Calculated properties

cubic NaCl(100)/tetragonal LaCuOSe(102) interface; r²SCAN+rVV10 with HSE06 band edges; valence-band offset (film minus the substrate) -3.61 eV; conduction-band offset (film minus the substrate) 0.449 eV